Calculated properties

| Crystal | Symmetry | Case | Functional | Remark | Result |
|---|---|---|---|---|---|
| amorphous InGaZnO4 (cooled at 3 K/ps) | - | O atom (neighbours Ga at 1.88 Å (which has 4 O), Ga at 2.03 Å (5 O), In at 2.12 Å (5 O); 2.09 Å from the defect) at an O vacancy (charge +2; the missing O was bonded to 1 In, 1 Ga and 2 Zn; nearest metals Ga at 1.9 Å, In at 2.1 Å, Zn at 2.5 Å, Zn at 2.5 Å and In at 3.7 Å) | LAK with a full core hole on r²SCAN geometries | such values missed their lab check; a learned potential made the glass | chemical shift of the O K absorption edge onset vs. the same atom with the defect absent -0.27 eV; centre-of-gravity shift of the O K-edge absorption spectrum with respect to the same atom in the defect-free cell 0.01 eV |
| α-quartz SiO2 | P3221 | C on O's site next to interstitial K, net spin 1 μB at charge +2 and 2 μB at charge +1, in a metastable form at charge +1 | r²SCAN | it has rearranged away from the named sites; a lower electronic state was found; one vibration describes it poorly; such values missed their lab check | effective phonon energy ħΩ in charge state +2, along the +2/+1 configuration coordinate 43 meV; Huang–Rhys factor S for relaxation in charge state +1 from the geometry of charge state +2 200; effective phonon energy ħΩ in charge state +1, along the +2/+1 configuration coordinate 21 meV; FWHM at 0 K of the luminescence from electron capture by a centre of charge +2 0.69 eV |
| Pt(111) (clean surface) | - | ordered monolayer of the sulfonic acid C8H18O3S (R-SO3H → RSO3* + ½ H2, R = octyl), 5 molecules per nm², 1 per cell | optB88-vdW on rev-vdW-DF2 geometries | this kind of calculation missed its lab check; such changes were mostly too negative; noisy by about 0.05 eV; includes a rearrangement of the surface | work function change upon coating -2.41 eV |
| adsorbate-free Ti (0001) facet | - | O atom (in C5HF4O2; bonded to C, and to 3 Ti of the surface; one of 2 alike) of reacted hexafluoroacetylacetone (enol) (split into C5HF4O2 (on Ti), 2 × F (on Ti) and H (on Ti)), coverage 0.84 per nm² | RPBE ΔSCF on r²SCAN+rVV10 geometries | its lab check passed, but had no case like this; other products may be lower | BE(O 1s) relative to the Fermi edge with single-line experimental calibration 532.61 eV |
| ionizing collision of an electron with a free TaF$_{4}$(NiPr$_{2}$) molecule producing TaF$_{3}$(NiPr$_{2}$) + F⁺ + 2e | - | - | PBE0-D3(BJ)//ωB97X-D3(BJ) | not checked against measurements | thermochemical reaction threshold ΔE(0 K) 23.29 eV |
| germanium-I | - | complex of N on a lattice site and C on a lattice site (N$_\text{Ge}$–C$_\text{Ge}$), at the measured lattice, charge 0, spin 1/2, about C3v symmetry, nucleus: Ge with 4 Ge at 2.44 to 2.47 Å, 3.54 Å from the atom with the most spin, mean of 3 alike | HSE | the isotropic part lacks core polarization | ⁷³Ge Fermi contact hyperfine interaction -14.0 MHz; b(⁷³Ge) (hyperfine tensor with A∥ = a + 2b) -2.73 MHz |
| hafnium zirconate (HfZrO$_{4}$) | Pc | complex of Si substituting for Hf and C substituting for O (Si$_\text{Hf}$–C$_\text{O}$), polar orthorhombic phase, Hf and Zr in alternate (001) planes, charge +2, on the O site with 2 Hf at 2.12 to 2.24 Å and 2 Zr at 2.15 to 2.26 Å, atom: Si with 4 O at 1.69 to 1.90 Å and 1 C at 1.87 Å, part of the defect | r²SCAN | - | ground-state Bader charge of Si 3.08 e |
| the reaction HI* + F* → HF* + I* on Mo(110) precovered with 10.7 F per nm² | - | 1.12 nm² cell | harmonic transition-state theory on r²SCAN+rVV10//rev-vdW-DF2 | the same calculation in rev-vdW-DF2 missed its lab check on clean surfaces' barriers; an adsorbed state may be short-lived; the layer rearranges into a higher form than its reference, and a lower one may exist; the layer has a lower arrangement that the search missed | lg(k$_{f}$/s⁻¹) at 200 °C, site-normalised, unit coverages 10.4; lg(k$_{f}$/s⁻¹) at 300 °C, site-normalised, unit coverages 10.8; lg(k$_{f}$/s⁻¹) at 400 °C, site-normalised, unit coverages 11.0; log₁₀(k_−1/s⁻¹), reverse step, per site with θ = 1 for each reacting adsorbate, T = 300 °C 2.5 |